Ba2Pd4AgGe3 (P-4m2) by r²SCAN => absorption of a small sphere in water (400 to 700 nm) 29 μm²/μm³, absorption of a small sphere in water (700 to 1350 nm) 7.2 μm²/μm³
CeCuSn (P63/mmc), 119Sn Mössbauer spectrum by r²SCAN => isomer shift against CaSnO3 or SnO2 (Sn) 1.70 mm/s, quadrupole splitting (Sn) 0.21 mm/s, field gradient Vzz (Sn) -2.50 ×10²¹ V/m², field gradient's asymmetry (Sn) 0.00
IrInSe<sub>3</sub> (C2/m) by r²SCAN+rVV10 => distance to the next valence band 0.51 eV
PuCsH<sub>2</sub>Br<sub>8</sub> (P-1) by r²SCAN+rVV10 => mean Bader charge (Cs) 0.87 e, mean Bader charge (Pu) 2.04 e, mean Bader charge (H) 0.19 e, mean Bader charge (Br) -0.41 e
TaVMo6 (Cmmm) by r²SCAN => reflectance (450 nm) 59 %, reflectance (550 nm) 59 %, reflectance (633 nm) 61 %, reflectance (650 nm) 62 %
Ru<sub>5</sub>TaSc<sub>2</sub>Si<sub>2</sub> (P4/mbm) by r²SCAN => nearest neighbours (Ru–Si) 2.34 Å, nearest neighbours (Ta–Ru) 2.66 Å, nearest neighbours (Sc–Si) 2.78 Å
Hg<sub>2</sub>CdO<sub>6</sub>S (P-1) by r²SCAN => mean Bader basin volume (Hg) 22.1 Å³, mean Bader basin volume (Cd) 14.3 Å³, mean Bader basin volume (S) 3.6 Å³, mean Bader basin volume (O) 14.3 Å³
Sr<sub>6</sub>P<sub>2</sub>ON (C2/m) by r²SCAN+rVV10 => resistivity times mean free path along worst axis 38.3 ×10⁻¹⁶ Ω m²
Na<sub>7</sub>O<sub>6</sub>P (Ibam) by r²SCAN shifted to the HSE06 gap => refractive index at long wavelengths 1.57, electronic permittivity 2.47, refractive index at 589 nm 1.61, birefringence at long wavelengths 0.063, birefringence at 589 nm 0.075, Abbe number 17
HfCuKS<sub>3</sub> (Cmcm) by r²SCAN => bulk over shear modulus 1.56, longitudinal sound speed 4.14 km/s, transverse sound speed 2.44 km/s, mean sound speed 2.70 km/s, Debye temperature 290 K, minimum lattice thermal conductivity 0.65 W/(m K)
Al<sub>7</sub>Au<sub>4</sub>Sc<sub>3</sub> (C2/m) by r²SCAN => energy of formation -0.66 eV/atom
Ga<sub>2</sub>Pd<sub>6</sub>P (P-62m) by r²SCAN => energy of formation -0.62 eV/atom